Computed values

According to r2SCAN+rVV10 with HSE06 band edges, Bi4Ge3O12(100) with an AgYTe2(001) overlayer (remark: this method missed its lab check) has an electron barrier from Bi4Ge3O12 into AgYTe2 of -0.29 eV.
At the DFT-r2SCAN level, Ir-193 Mossbauer data on CoRh2Ir [#47] shows an electric quadrupole splitting at the iridium nucleus of 0.36 mm/s, a principal EFG component Vzz at the Ir site of 2.31 ×10²¹ V/m² and an asymmetry parameter of the electric field gradient at Ir of 0.08.
According to r2SCAN + SOC, Li3Mn2ZrSe6 [#12] has a magnetocrystalline anisotropy K of 0.10 MJ/m³, a MCA energy of 0.078 meV per magnetic atom, a μ₀H_a of 0.60 T, a magnetic hardness parameter κ of 0.83 and an upper limit of the energy product of 38 kJ/m³.
According to r2SCAN with HSE06 band edges, carbon incorporated on the oxygen sublattice (CO) in theta-Al2O3 (site 4i at 0.5 0 0.76, in the growth that favours it most) (remark: further charges may be stable) has a charge-state +2 formation energy (EF at the VB maximum) of 0.25 eV.
At the r2SCAN + SOC level, conduction electrons in As2Te2Se [#166] (remark: The undoped crystal's own electrons and holes change the coefficient by 10 μV/K or more up to 10¹⁸ per cm³ at 600 K and up to 10¹⁹ at 900 K, and the second set's often at heavier doping and lower temperature too. Those values hang on the gap, and on giving electrons and holes the same relaxation time. r2SCAN usually makes a gap too narrow. HSE06 gives these bands a gap of 0.61 eV) shows a (PF/τ)_max (900 K) of 140 ×10¹⁰ W/(m K² s).
At the r2SCAN with HSE06 band edges level, the silicon self-interstitial (Si_i) in Mg2SiO4 [#36] (in the growth that favours it most) (remark: further charges may be stable) shows a charge-state +4 formation energy (EF at the VB maximum) of -8.28 eV, a charge-state +3 formation energy (EF at the VB maximum) of -5.00 eV, a charge-state +2 formation energy (EF at the VB maximum) of -2.57 eV, a charge-state +1 formation energy (EF at the VB maximum) of 2.65 eV and a charge-state 0 formation energy (EF at the VB maximum) of 7.22 eV.
According to r2SCAN+rVV10 with HSE06 band edges, tellurium on the tantalum site (TeTa) in Ta6O13(TeO3)2 [#176] (in the growth that favours it most) has a charge-state +1 formation energy (EF at the VB maximum) of -1.55 eV, a charge-state 0 formation energy (EF at the VB maximum) of 1.27 eV and a charge-state -1 formation energy (EF at the VB maximum) of 3.51 eV.
At the r2SCAN+rVV10 level, Na2Au2ThTe4 [#12] shows an Au NQCC (absolute value) of 235 MHz and a highest NQR transition frequency for Au of 118 MHz.
At the r2SCAN + SOC level, conduction electrons in HfZr2Se6 [#164] (remark: The undoped crystal's own electrons and holes change the coefficient by 10 μV/K or more up to 10¹⁹ per cm³ at 600 K and up to 10¹⁹ at 900 K, and the second set's often at heavier doping and lower temperature too. Those values hang on the gap, and on giving electrons and holes the same relaxation time. r2SCAN usually makes a gap too narrow. HSE06 gives these bands a gap of 0.82 eV) shows a peak relaxation-time-normalized power factor at 300 K with S at least 100 μV K⁻¹ in absolute value of 16 ×10¹⁰ W/(m K² s).
According to DFT-r2SCAN, Li2MgPuO4 [#119] has a calculated Eg (direct) of 1.20 eV.
According to DFT-r2SCAN, TiV6Sn6 [#191] has a distance to the convex hull of 12 meV atom⁻¹, a DOS at the Fermi level of 0.39 per eV per atom, an unenhanced Sommerfeld coefficient γ of 12.0 mJ/(mol K²), a crystal density of 7.49 g/cm3 and a DFT+SOC formation energy of -0.164 eV/atom.
According to r2SCAN+rVV10, Au-197 Mossbauer data on Cs6AuI2Br3 [#12] has an electric quadrupole splitting at the gold nucleus of 0.14 mm/s, a principal EFG component Vzz at the Au site of 1.16 ×10²¹ V/m² and an asymmetry parameter of the electric field gradient at Au of 0.98.
According to HSE06 + SOC, ordered HgTe0.8Se0.2 [#160] has a Seebeck tensor component Scc at 300 K without doping of -90 μV K⁻¹, a Seebeck tensor component Scc at 600 K without doping of -112 μV K⁻¹ and a Seebeck tensor component Scc at 900 K without doping of -85 μV K⁻¹.
According to r2SCAN + SOC, Sr2MnSbO6 [#87] has a μ_orb of Mn (spins ∥ a) of -0.004 Bohr magnetons.
At the HSE06 + SOC level, valence-band holes in CaSb4Te7 [#164] shows a Seebeck coefficient (1e+18 cm⁻³ doping, 600 K) of 78 μV K⁻¹.
According to r2SCAN+rVV10, a random solid solution of Ge0.875V0.125S [#62] (remark: The cell didn't keep the structure that is given, since its layers have bonded to each other (one V-S contact between them has closed from 3.18 to 2.51 Å), so its values are those of a distorted form) has a mean atomic volume of 20.1 Å3/atom.
According to r2SCAN + SOC, Ti2CoIr2CuAl2 [#115] has an orbital magnetic moment of cobalt with spins along c of 0.033 Bohr magnetons and a μ_orb of Co (spins ∥ a) of 0.033 Bohr magnetons.
According to DFT-r2SCAN, ordered Ba0.5Ca0.5AuP [#164] has a principal EFG component Vzz at the Au site of 53.2 ×10²¹ V/m².
According to DFT-r2SCAN, V2CSe2 [#164] (remark: The state that began with all its spins parallel has lost its moments, and lies 0.8 meV per spin above this order in r2SCAN+rVV10, which is far less than parallel spins do in the model. So its spins don't follow the model, and none of these values can be relied on) has an average vanadium spin moment with its induced spin polarisation included of 0.13 Bohr magnetons.
At the r2SCAN + SOC level, Ag2MnAsS4 [#82] shows a magnetocrystalline anisotropy K of 0.0027 MJ/m³ and a MCA energy of 0.0031 meV per magnetic atom.
At the r2SCAN + SOC level, Mn6Fe7 [#166] shows a magnetocrystalline anisotropy K of -1.20 MJ/m³ and a MCA energy of -0.096 meV per magnetic atom.
According to DFT-r2SCAN, Ca2IrInC [#123] has a principal EFG component Vzz at the Ir site of -70.3 ×10²¹ V/m² and an asymmetry parameter of the electric field gradient at Ir of 0.00.
At the r2SCAN+rVV10 level, NbP(001) on a MgCN2(01-12) substrate shows a shortest interatomic distance across the interface of 3.04 Å and an interface dipole (ID) of 0.34 eV.
According to r2SCAN+rVV10, Cd3Se2S [#9] has a root-mean-square displacement of cadmium atoms along a at 298 K of 0.144 Å, a Cd rms displacement from equilibrium along b, ⟨u_b²⟩^(1/2), at 298 K of 0.143 Å, a √⟨u_c²⟩ of Cd at 298 K of 0.145 Å, a root-mean-square displacement of selenium atoms along a at 298 K of 0.128 Å, a Se rms displacement from equilibrium along b, ⟨u_b²⟩^(1/2), at 298 K of 0.127 Å and a √⟨u_c²⟩ of Se at 298 K of 0.130 Å.